With HSE06, we obtain for KIrS2 (11-20) (R3m) (12.9 Å film) an electron affinity of 2.6 eV.
Calculations on Bi4Y3InO12 (P1) with HSE06 yield a median energy of the optical transitions of 7.739 eV.
Calculations on MgZr3Co4 (C2/m) with r2SCAN yield a net magnetic moment of 0.3 μB/atom.
Calculations on Ga2SiSe (110) (I-42d) (4.0 Å film) with r²SCAN+rVV10 yield an ionization energy of 5.5 eV.
Calculations on S_Se (next to 3 Cr and 1 Mn) in AgCr4MnSe8 (I-4m2) (1 in 16) with r2SCAN yield a substitution energy of -0.3 eV.
Calculations on B_C in Ge2Si5C (Amm2) (1 in 4) with PBEsol yield a density of states within about 0.4 eV of the Fermi level of 0.138 states/eV per atom.
With HSE06, we obtain for neutral V_S (next to 1 Mo and 2 Sn) in a sheet of SnWMoS6 (27-atom cell) (remark: doubtful: the moment doesn't fit the electron count, so bands are partly filled on this k-mesh) a computed gap between filled and empty levels of 0.000 eV, a net spin moment of the cell of 1.5 μB and a largest spin moment on one atom of 1.070 μB.
Calculations on neutral C_N in a sheet of CuC4N2H4Cl2 (26-atom cell) with TASK yield an ionization energy of 5.9 eV.
With HSE06, we obtain for Bi2S2Se (010) (Immm) (11.1 Å film) an ionization energy of 5.6 eV.
Calculations on Zr2TaGe6 (001) (C222) (13.9 Å film) with r²SCAN+rVV10 yield a density of states within about 0.2 eV of the Fermi level of 0.444 states/eV per atom.
Calculations on neutral V_La in CaLa2CoO6 (R-3) (30-atom cell) with r2SCAN yield a mean outward shift of the defect site's first shell of neighbours of 0.189 Å and a largest shift of a host atom of 0.256 Å.
Calculations on Ta2MoMn (110) (P4/mmm) (4.4 Å film) with PBEsol yield a density of states within about 0.2 eV of the Fermi level of 1.372 states/eV per atom, a spin polarisation near the Fermi level of -16.47 % and a largest spin moment on one atom of 1.244 μB.
Calculations on Sb_As in Sc4GeAsTe2 (P2/m) (1 in 4) with LDA (remark: doubtful: it includes the strain energy of another functional's geometry) yield a substitution energy of 1.1 eV.
Calculations on SrAs (P-6m2) with PBEsol yield a density of states within about 0.4 eV of the Fermi level of 0.131 states/eV per atom.
Calculations on YZrCu2Ga2 (11-20) (P-6m2) (4.2 Å film) with r2SCAN yield a work function of 4.0 eV.
Calculations on ordered Cs0.5Rb0.5InBr2 (C2) with evGW0@r²SCAN yield a computed band gap of 4.1 eV.
Calculations on Ge substituting for As (site 4 of 4) in Ga3Al2PAs4 (P1) (1 in 12) with MACE-MPA-0 (machine-learned potential) yield a substitution energy of 1.0 eV.
With r2SCAN, we obtain for copper disulfide (R-3m) a density of states within about 0.4 eV of the Fermi level of 0.391 states/eV per atom.
With PBEsol, we obtain for Pt3Cu4 (11-20) (R3m) (5.3 Å film) a work function of 5.0 eV.
With PET-OMat-S (machine-learned potential), we obtain for Cr12FeRu2 (I4/m) a shear modulus (Hill average) of 107.5 GPa, a Young's modulus (Hill average) of 276.8 GPa, an elastic constant C11 of 359.9 GPa, an elastic constant C12 of 157.6 GPa, an elastic constant C13 of 137.4 GPa and an elastic constant C33 of 368.4 GPa.
With r2SCAN, we obtain for Au7CuAl2 (100) (I4/mmm) (4.1 Å film) a surface energy of 1.0 J/m2.
Calculations on RbCrCl3 (P-1) with PBEsol (remark: not the ground state; doubtful: it relaxed to a cell whose proportions differ from the given one's by over 8%) yield a largest spin moment on one atom of 3.470 μB.
Calculations on Co2PdNi (100) (I-4m2) (3.6 Å film) with r2SCAN yield a surface energy of 2.1 J/m2.
Calculations on ordered W0.75Mo0.25SeTe (Pm) with LDA yield a density of states within about 0.4 eV of the Fermi level of 0.306 states/eV per atom.